Crystal & Space group & Case & Theory & Remark & Result \\
\hline
Al & Fm-3m & free-standing 1.15 nm thick (111) film, 5 atomic layers, with 7.3 F atoms/nm² adsorbed in an ordered layer on the top face, 300 K, current along [1-21] & RPBE on rescaled r2SCAN geometries & not checked against measurements & ballistic Landauer conductance per unit width at μ − E_F = -0.2 eV 15.4 G₀/nm; ballistic Landauer conductance per unit width at μ − E_F = -0.1 eV 16.2 G₀/nm; ballistic Landauer conductance per unit width at μ − E_F = +0.1 eV 17.3 G₀/nm; ballistic Landauer conductance per unit width at μ − E_F = +0.2 eV 17.7 G₀/nm \\
RuAl (ruthenium aluminide) & Pm-3m, #221 & freestanding 0.63-nm-thick (110)-oriented thin film, 3 atomic layers, with 7.9 F atoms/nm² adsorbed in an ordered layer on the top face, 300 K, current along [1-10] & PBEsol on rescaled r2SCAN geometries & not checked against measurements & ballistic Landauer conductance per unit width at μ − E_F = -0.2 eV 7.61 G₀/nm; ballistic Landauer conductance per unit width at μ − E_F = -0.1 eV 6.66 G₀/nm; ballistic Landauer conductance per unit width at μ − E_F = +0.1 eV 4.05 G₀/nm; ballistic Landauer conductance per unit width at μ − E_F = +0.2 eV 3.96 G₀/nm \\
PtSi (platinum silicide) & Pnma, #62 & freestanding 0.84-nm-thick (100)-oriented thin film, 12 atomic layers, both faces Si-terminated and cut 0.96 Å above the next Pt layer, 300 K, current along [010] & PBEsol + non-self-consistent spin-orbit coupling on rescaled r2SCAN geometries & not checked against measurements & G_ball/W 5.71 G₀/nm; ballistic conductance per unit cross-sectional area 0.527 ×10¹⁵ S/m²; ratio of ballistic conductance per cross-sectional area to that of the bulk 1.30; σ/σ_bulk (same constant τ) 1.29 \\
Al3Sc (scandium trialuminide) & Pm-3m, #221 & freestanding 0.94-nm-thick (111)-oriented thin film, 4 atomic layers, 300 K, current along [1-21] & RPBE on rescaled r2SCAN geometries & not checked against measurements & ballistic Landauer conductance per unit width at μ − E_F = -0.2 eV 4.59 G₀/nm; ballistic Landauer conductance per unit width at μ − E_F = -0.1 eV 5.50 G₀/nm; ballistic Landauer conductance per unit width at μ − E_F = +0.1 eV 5.60 G₀/nm; ballistic Landauer conductance per unit width at μ − E_F = +0.2 eV 4.82 G₀/nm \\
TiN (titanium nitride) & Fm-3m, #225 & freestanding 1.91-nm-thick (100)-oriented thin film, 9 atomic layers, 300 K, current along [001] & PBEsol on rescaled r2SCAN geometries & not checked against measurements & G_ball/W 27.0 G₀/nm; ballistic conductance per unit cross-sectional area 1.11 ×10¹⁵ S/m²; ratio of ballistic conductance per cross-sectional area to that of the bulk 0.975; σ/σ_bulk (same constant τ) 0.914 \\
WC & P-6m2 & free-standing 4.12 nm thick (0001) film, 29 atomic layers, both faces W-terminated, 300 K, current along [1-100] & PBEsol + non-self-consistent spin-orbit coupling on rescaled r2SCAN geometries & not checked against measurements & ballistic Landauer conductance per unit width at μ − E_F = -0.2 eV 20.6 G₀/nm; ballistic Landauer conductance per unit width at μ − E_F = -0.1 eV 19.0 G₀/nm; ballistic Landauer conductance per unit width at μ − E_F = +0.1 eV 15.3 G₀/nm; ballistic Landauer conductance per unit width at μ − E_F = +0.2 eV 13.6 G₀/nm \\
Ir & Fm-3m & free-standing 0.67 nm thick (111) film, 3 atomic layers, with 7.8 N atoms/nm² adsorbed in an ordered layer on the top face, 300 K, current along [1-21] & RPBE on rescaled r2SCAN geometries & not checked against measurements & G_ball/W 11.4 G₀/nm; ballistic conductance per unit cross-sectional area 1.31 ×10¹⁵ S/m²; ratio of ballistic conductance per cross-sectional area to that of the bulk 0.666; σ/σ_bulk (same constant τ) 0.432; ballistic conductance relative to the clean film along the same crystal direction 0.652 \\
CoSi & P213 & free-standing 0.44 nm thick (100) film, 8 atomic layers, both faces Co/Si-terminated and cut 0.87 Å above the next Co/Si layer, 300 K, current along the more conductive in-plane <100> axis & PBEsol on rescaled r2SCAN geometries & not checked against measurements; the relaxation wasn't fully converged; functionals differ widely on its moments & G_ball/W 2.05 G₀/nm; ballistic conductance per unit cross-sectional area 0.361 ×10¹⁵ S/m²; ratio of ballistic conductance per cross-sectional area to that of the bulk 4.78; σ/σ_bulk (same constant τ) 5.50 \\